DFT results

At the LDA level, a substitutional vanadium impurity at the hafnium site in Hf2 N2 S1 [P-3m1] (1 of 12 replaced) (remark: doubtful: the moment doesn't fit the electron count, so bands are partly filled on this k-mesh) shows a net spin moment of the cell of 0.839 μB and a largest spin moment on one atom of 0.747 μB.